- TiSiC2 (P3m1), at 6 GPa: hybrid DFT (HSE06) computed band gap 1.71 eV